{"formula": "B* on Al-terminated γ-TiAl(110)", "xc": "rev-vdW-DF2", "net Bader charge on the adsorbate [e]": -1.95, "work function change on adsorption (one adsorbate per 1.37 nm²) [eV]": 0.01, "highest harmonic wavenumber of the adsorbate [cm-1]": 570}
{"formula": "CO on Si-terminated CoSi₂(111) with 8.1 O atoms per nm² preadsorbed", "case": "slab area 1.12 × 10⁻¹⁴ cm² per cell", "xc": "rev-vdW-DF2", "remark": "the surface itself rearranges; the layer rearranges into a lower form than its reference; the layer has a lower arrangement that the search missed; the search may have missed a lower arrangement of the layer; may include a further rebuilding of the surface", "net Bader charge on the adsorbate [e]": -0.26, "work function change on adsorption [eV]": 0.11, "highest harmonic wavenumber of the adsorbate [cm-1]": 1969}
{"formula": "HfI₄ adsorbate on the clean (0001) surface of ruthenium", "case": "molecular adsorption, coverage 0.99 nm⁻²", "xc": "r2SCAN+rVV10", "remark": "partly dissociated, with a bond stretched by over 18%", "net Bader charge on the adsorbate [e]": 0.06, "work function change on adsorption [eV]": -1.29}
{"formula": "In(NMe2)3 adsorbed on hydroxylated wurtzite ZnO(0001), with 5.6 bridging OH per nm²", "case": "molecular adsorption, coverage 0.92 nm⁻²", "xc": "r2SCAN+rVV10", "remark": "the slab has an unscreened polarization field; a bond of the surface opens", "net Bader charge on the adsorbate [e]": 0.04, "vacuum level shift on adsorption [eV]": 0.63}
{"formula": "Hf(NEtMe)4 adsorbed on bare monoclinic ZrO2(-111)", "case": "coverage 0.75 per nm², intact", "xc": "r2SCAN+rVV10", "net Bader charge on the adsorbate [e]": 0.10, "vacuum level shift on adsorption [eV]": -0.52}
{"formula": "SF6 adsorbed on bare α-quartz SiO2(0001), closed by siloxane bridges", "case": "coverage 0.70 per nm², intact", "xc": "r2SCAN+rVV10", "net Bader charge on the adsorbate [e]": -0.01, "vacuum level shift on adsorption [eV]": -0.02}
{"formula": "InMe3 adsorbed on bare cubic TaN(100), distorted", "case": "molecular adsorption, coverage 0.65 nm⁻²", "xc": "r2SCAN+rVV10", "remark": "the thin slab distorts; the surface is metastable, as it has a lower form; at best metastable, as a reacted form is lower in r2SCAN+rVV10", "net Bader charge on the adsorbate [e]": -0.07, "work function change on adsorption [eV]": -0.22}
{"formula": "MoO₂Cl₂ on fluorinated rutile TiO₂(110) (5.2 terminal F and 5.2 bridging F per nm²)", "case": "molecular adsorption, coverage 0.87 nm⁻²", "xc": "r2SCAN+rVV10", "remark": "the surface is metastable, as it has a lower form", "net Bader charge on the adsorbate [e]": 0.19, "vacuum level shift on adsorption [eV]": -0.23}
{"formula": "atomic Cl adsorbed on Co/Si-terminated CoSi(100) precovered with 20.5 Co per nm²", "case": "slab area 1.17 × 10⁻¹⁴ cm² per cell", "xc": "rev-vdW-DF2", "net Bader charge on the adsorbate [e]": -0.50, "work function change on adsorption [eV]": 0.15, "highest harmonic wavenumber of the adsorbate [cm-1]": 262}
{"formula": "atomic Cl adsorbed on bare NiSi(010), in the setting Pnma, whose b is the shortest axis", "case": "areal density of adsorbates: 0.89 nm⁻²", "xc": "r2SCAN+rVV10", "remark": "the thin slab distorts; the surface is metastable, as it has a lower form", "net Bader charge on the adsorbate [e]": -0.78, "work function change on adsorption [eV]": 0.15, "magnitude of the adsorbate's Hirshfeld spin moment [μB]": 0.00}
{"formula": "CpH adsorbed on bare Rh(111)", "case": "molecular adsorption, coverage 1.01 nm⁻²", "xc": "r2SCAN+rVV10", "net Bader charge on the adsorbate [e]": -0.15, "work function change on adsorption [eV]": -0.88}
{"formula": "atomic O adsorbed on fluorinated monoclinic HfO2(001), with 7.6 bridging F per nm²", "case": "areal density of adsorbates: 0.95 nm⁻²", "xc": "r2SCAN+rVV10", "remark": "one of several forms of this termination; the surface is metastable, as it has a lower form", "net Bader charge on the adsorbate [e]": -0.65, "vacuum level shift on adsorption [eV]": 0.01, "magnitude of the adsorbate's Hirshfeld spin moment [μB]": 0.00}
{"formula": "Mo((CH3)3CN)N adsorbed on Mo/N-terminated β-Mo2N(001)", "xc": "rev-vdW-DF2", "remark": "the program warned about an electronic state", "net Bader charge on the adsorbate [e]": -1.02, "work function change on adsorption (one adsorbate per 1.08 nm²) [eV]": -0.21, "highest harmonic wavenumber of the adsorbate [cm-1]": 3020}
{"formula": "SnEt4 adsorbed on bare Cu(111)", "case": "molecular adsorption, coverage 0.67 nm⁻²", "xc": "r2SCAN+rVV10", "net Bader charge on the adsorbate [e]": -0.08, "work function change on adsorption [eV]": -0.48}
{"formula": "WCl6 adsorbed on Ir(111), with a quarter layer of O in fcc hollows (2×2)", "case": "coverage 0.98 per nm², intact", "xc": "r2SCAN+rVV10", "remark": "partly dissociated, with a bond stretched by over 18%; at best metastable, as a reacted form is lower in r2SCAN+rVV10", "net Bader charge on the adsorbate [e]": -0.46, "work function change on adsorption [eV]": 0.02, "magnitude of the adsorbate's Hirshfeld spin moment [μB]": 1.14}
{"formula": "Al(CH3CH(CH2)CH3) adsorbed on Al/Ni-terminated NiAl(110)", "xc": "rev-vdW-DF2", "net Bader charge on the adsorbate [e]": 0.83, "work function change on adsorption (one adsorbate per 0.94 nm²) [eV]": -0.51, "highest harmonic wavenumber of the adsorbate [cm-1]": 3001}
{"formula": "BO adsorbed on Mo(110)", "xc": "rev-vdW-DF2", "net Bader charge on the adsorbate [e]": -0.92, "work function change on adsorption (one adsorbate per 1.12 nm²) [eV]": 0.13, "highest harmonic wavenumber of the adsorbate [cm-1]": 1285}
{"formula": "HBr on mono-H-terminated Si(100)-(2×1), both dimer atoms carrying one H each", "case": "molecular adsorption, coverage 0.85 nm⁻²", "xc": "r2SCAN+rVV10", "net Bader charge on the adsorbate [e]": -0.02, "vacuum level shift on adsorption [eV]": 0.15}
{"formula": "Hf(NEtMe)4 adsorbed on a free monolayer of MoS2, with one top S in 16 missing", "case": "molecular adsorption, coverage 0.72 nm⁻²", "xc": "r2SCAN+rVV10", "remark": "the gap nearly closes, so it's sensitive to the cell and method", "net Bader charge on the adsorbate [e]": 0.09, "vacuum level shift on adsorption [eV]": -0.37}
{"formula": "Ti(cyclo[CCHCHCHCHCH])(C6H6) adsorbed on Si-terminated TiSi(210) (axes b < c < a)", "xc": "rev-vdW-DF2", "net Bader charge on the adsorbate [e]": -0.71, "work function change on adsorption (one adsorbate per 1.95 nm²) [eV]": -0.64, "highest harmonic wavenumber of the adsorbate [cm-1]": 3124}
{"formula": "SiF₂N(CH₃)₂ adspecies on the Si termination of tetragonal MoSi₂(112)", "xc": "rev-vdW-DF2", "net Bader charge on the adsorbate [e]": -0.46, "work function change on adsorption (one adsorbate per 1.24 nm²) [eV]": -0.46, "highest harmonic wavenumber of the adsorbate [cm-1]": 3042}
{"formula": "SiOCH(CH3)2 adsorbed on Si-terminated C49-TiSi2(021) (axes a < c < b)", "xc": "rev-vdW-DF2", "net Bader charge on the adsorbate [e]": -0.11, "work function change on adsorption (one adsorbate per 1.36 nm²) [eV]": -0.42, "highest harmonic wavenumber of the adsorbate [cm-1]": 3022}
{"formula": "surface-bound CH₃C(CH)C(CH₂)CH₂ on aluminum-terminated RuAl(100)", "xc": "rev-vdW-DF2", "net Bader charge on the adsorbate [e]": -1.65, "work function change on adsorption (one adsorbate per 1.07 nm²) [eV]": 0.12, "highest harmonic wavenumber of the adsorbate [cm-1]": 3077}
{"formula": "atomic H adsorbed on fluorinated β-Ga2O3(010), with 2.9 terminal F and 8.7 bridging F per nm²", "case": "areal density of adsorbates: 0.73 nm⁻²", "xc": "r2SCAN+rVV10", "remark": "a self-trapped state could be lower; the gap nearly closes, so it's sensitive to the cell and method; the surface is metastable, as it has a lower form", "net Bader charge on the adsorbate [e]": 0.62, "vacuum level shift on adsorption [eV]": -0.39, "magnitude of the adsorbate's Hirshfeld spin moment [μB]": 0.00}